First-principles data

* GaAu$_{2}$ (Cmc2$_{1}$), (1 3 0) slab: DFT (r2SCAN) surface formation energy 0.68 J m-2
* BiAg$_{3}$Se$_{4}$ (I$\bar{4}$2m): hybrid DFT (HSE06) calculated band gap 0.00 eV
* Li4Pd2Sn (R-3m): r2SCAN+rVV10 magnetic moment 0.00 μB per atom
* Zn$_{3}$Ni$_{2}$Ge (Fd$\bar{3}$m): DFT (r2SCAN) atomic volume 13.0 Å³/atom
* Sc$_{5}$PS$_{4}$ (Immm): r2SCAN+rVV10 rigidity modulus 65 GPa, Young's modulus 162 GPa
* hexagonal MnTmO$_{3}$ (P6$_{3}$cm): DFT (r2SCAN) bulk elastic modulus 179 GPa
* Ti6ON5 (C2/m), (131) surface: DFT (r2SCAN) work function 2.58 eV
* Zn$_{3}$Pd$_{2}$Sr (P6/mmm), (11$\bar{2}$1) slab: DFT (r2SCAN) surface formation energy 0.97 J m-2
* scheelite-type TcNaO$_{4}$ (I4$_{1}$/a): DFT (r2SCAN) enthalpy of formation -1.79 eV/atom
* GaIn$_{3}$O$_{6}$ (R$\bar{3}$): r2SCAN+rVV10 bulk elastic modulus 182 GPa
* Pt$_{7}$Mg$_{12}$Ca$_{2}$ (P$\bar{6}$), (21$\bar{3}$0) slab: DFT (r2SCAN) (remark: perhaps lowered by a distortion) surface formation energy 1.03 J m-2
* WDySrKO$_{6}$ (F$\bar{4}$3m): r2SCAN+rVV10 atomic volume 14.1 Å³/atom
* MoMgSc (P4/nmm): DFT (LDA) density 4.77 g/cm^3, decomposition energy ΔE$_{d}$ (compound minus competing phases) -26 meV atom⁻¹, N(E$_{F}$) 0.66 per eV per atom
* CdMg$_{2}$TeSe$_{2}$ (Cmc2$_{1}$): r2SCAN+rVV10 density 4.29 g/cm^3, decomposition energy ΔE$_{d}$ (compound minus competing phases) 56 meV atom⁻¹, E$_{coh}$ 3.23 eV/atom
* CuRb$_{2}$F$_{5}$ (P4/mmm), (1 1 1) slab: DFT (r2SCAN) meta-GGA (r2SCAN) adsorption energy for *O 4.207 eV
* ErMoC2 (Pnma): DFT (r2SCAN) atomic volume 12.7 Å³/atom